Q: What does optB86b-vdW give for Pt2ThGe2 (P4/nmm) (remark: doubtful: it includes the strain energy of another functional's geometry)?
A: The E_form is -0.93 eV per atom.

Q: What does DFT (PBEsol) give for Ba4Se3S (Pm-3m)?
A: The E_form is -2.06 eV per atom.

Q: What does DFT (PBEsol) give for BaSrHf2O6 (P4/mmm) (remark: doubtful: it includes the strain energy of another functional's geometry)?
A: The E_form is -3.52 eV per atom.

Task: estimate the SevenNet-l3i5 (machine-learned potential) result for GaAg6Sb (Pmm2).
Answer: E_form 0.01 eV per atom

Task: estimate the PW91 result for rock-salt hafnium mononitride (Fm-3m).
Answer: E_form -1.80 eV per atom
In experiments on it, the formation enthalpy is -88.2 kcal/mol (B1, 298 K).

Task: estimate the DFT-LDA result for ZrSiC2 (P6_3mc).
Answer: E_form 0.01 eV per atom

Q: What does PET-OMAD-S (machine-learned potential) give for Pb3S2Se (P-3m1)?
A: The E_form is -0.54 eV per atom.

Q: What does PBE+D3(BJ) give for PtSnS4 (C2/m)?
A: The E_form is -0.50 eV per atom.